Computed values

crystal, space group, method, "bandgap (r2SCAN, SOC not included) [eV]"
Sr2P2S6, "P21/c, No. 14", r2SCAN meta-GGA, 3.56
C13H14BN3O, "P1, No. 1", r2SCAN meta-GGA, 4.87
C20H23N3O7, "P1, No. 1", r2SCAN meta-GGA, 2.17
GaInF4, "C2/c, No. 15", r2SCAN meta-GGA, 3.24